First-principles data

Q: What does r²SCAN give for Ag2Zn3 (space group Immm, no. 71)?
A: The Ag 4d orbital occupancy per atom is 9.9, the DOS-weighted average of E − E_F over occupied Ag 4d states is -5.25 eV, the Zn 3d orbital occupancy per atom is 10 and the DOS-weighted average of E − E_F over occupied Zn 3d states is -7.79 eV.

Q: What does r²SCAN+rVV10 shifted to the HSE06 gap give for C8H18Cl4N2O4Pt (space group P21/c)?
A: The refractive index at 589 nm for light polarized at 55° to a is 1.72, the refractive index along the b axis at 589 nm is 1.76 and the refractive index n for 589 nm light polarised at 20° to the c axis is 1.81.

Q: What does r²SCAN give for Mg3Pd20Si6 (space group Fm-3m)?
A: The Pd 4d partial density of states at the Fermi level per eV per Pd atom is 0.24 and the Si 3p partial density of states at the Fermi level per eV per Si atom is 0.49.

Q: What does r²SCAN give for NiZrSe2 (space group P2/m, no. 10)?
A: The average QTAIM atomic volume of Ni is 13.0 Å^3, the average QTAIM atomic volume of Zr is 13.7 Å^3 and the average QTAIM atomic volume of Se is 25.4 Å^3.

Q: What does r²SCAN+rVV10 shifted to the HSE06 gap give for Ca2GeI6 (space group P-31m, no. 162)?
A: The refractive index n (λ → ∞) is 2.20, the electronic part of the relative permittivity (ε_el) is 4.84, the index of refraction at 589 nm is 2.33, the long-wavelength birefringence is 0.041, the Δn at 589 nm is 0.053 and the Abbe value is 12.

Task: estimate the r²SCAN+rVV10 result for Eu4P2I3 (space group P-3m1, no. 164).
Answer: formation energy from the elements -1.68 eV/atom

Q: What does r²SCAN+rVV10 give for Sr8N4S (space group F-43m, no. 216)?
A: The N 2p orbital occupancy per atom is 4.8, the occupied N 2p band center relative to the valence band maximum is -1.58 eV, the S 3p orbital occupancy per atom is 5.4 and the occupied S 3p band center relative to the valence band maximum is -3.52 eV.

Task: estimate the r²SCAN+rVV10 result for Rh2Se (space group Cmcm, no. 63).
Answer: interband ε_2 at 3 eV 16 and interband ε_2 at 5 eV 4.1